alpha′-InAg3 in Pm-3m, (1 0 0)-oriented surface, 2 Ag termination above AgIn / r2SCAN meta-GGA / work function 4.1 eV
Sc3Si5 in Fdd2, (0 3 1)-oriented surface, 2 Si termination above 3 Sc / r2SCAN meta-GGA / work function 4.1 eV
SnZnCu2Te3Se in Cm, (1 1 0)-oriented surface, half a layer of Te termination above Cu / r²SCAN+rVV10 / work function 5.2 eV
SnRhZr in P-62m, (10-10)-oriented surface, Zr termination above Rh / r2SCAN meta-GGA / work function 3.9 eV
Ti2OF5 in I4/mmm, (1 1 0)-oriented surface, half a layer of F termination above Ti2OF3 / r2SCAN meta-GGA / work function 5.3 eV
NbTi2Si6 in C222, (0 1 0)-oriented surface, 2 Si termination above Si / r2SCAN meta-GGA / work function 4.4 eV
antimony in Pm-3m, (2 1 0)-oriented surface, Sb termination above Sb / r²SCAN+rVV10 / work function 4.3 eV; vs experimental value: Sb (R-3m): work function = 4.56 eV (approximate, photoelectric threshold)
LaFe2Al8 in Pbam, (110) surface, ending in 2 Al (out of 3 Al) over Al / r2SCAN meta-GGA / work function 3.9 eV